formula	space group	theory	result
C20H16Br2CuN8S2	P-1	r²SCAN+rVV10	electric field gradient (EFG) V_zz at copper nuclei -3.34 ×10²¹ V/m²; electric field gradient asymmetry η at the copper nucleus 0.18; absolute value of the nuclear quadrupole coupling constant of copper 17.8 MHz; highest-frequency Cu NQR line 8.93 MHz; electric field gradient (EFG) V_zz at sulfur nuclei 18.8 ×10²¹ V/m²; electric field gradient asymmetry η at the sulfur nucleus 0.87
Na2Se·5H2O	Cmcm	r²SCAN+rVV10	O–H nearest-neighbor distance 0.98 Å; Na–O nearest-neighbor distance 2.35 Å; H–Se nearest-neighbor distance 2.38 Å